Calculated properties

## α-cristobalite SiO2(101) surface with 4.9 single silanol groups per nm², Si atom (in a molecule with no bond to the surface; bonded to 3 O and C) of intact adsorbed (3-aminopropyl)triethoxysilane, at a coverage of 0.61/nm²
r²SCAN ΔSCF on r²SCAN+rVV10 geometries results
remark: its lab check passed, but had no case like this
Si 2p3/2 XPS peak position on a binding-energy scale zeroed at the adsorbate-free surface's vacuum level and calibrated with one measured line: 107.22 eV
ΔBE(Si 2p3/2) vs. the substrate peak: -1.42 eV
Si 2p3/2 XPS shift due to initial-state effects, measured from the substrate's own peak: -1.23 eV
core-hole screening contribution to the Si 2p3/2 BE shift relative to the substrate signal: -0.19 eV

## p(2×2) asymmetric-dimer reconstruction of clean Si(100), surface Si atom (bonded to 3 Si, and to N of the adsorbate; 0.4 Å below the adsorbate-free surface's top heavy atom; one of 2 alike) beside intact adsorbed HfCp(NMe2)3, at a coverage of 0.85/nm²
PBEsol ΔSCF on r²SCAN+rVV10 geometries results
remark: its lab check passed, but had no case like this; partly dissociated, with a bond stretched by over 18%
Si 2p3/2 XPS peak position on a binding-energy scale zeroed at the adsorbate-free surface's vacuum level and calibrated with one measured line: 104.80 eV
ΔBE(Si 2p3/2) vs. the substrate peak: 0.46 eV